- beta-Sn3N4: PBEsol isotropic shear modulus μ (Hill approximation) 32.10 GPa, Hill Young's modulus E_H 88.01 GPa, stiffness matrix element C11 142.8 GPa, stiffness matrix element C12 106.3 GPa, stiffness matrix element C13 69.83 GPa, stiffness matrix element C33 256.6 GPa [experimental value: Sn3N4 (γ, spinel, Fd-3m): shear modulus = 64 GPa (nanoindentation)]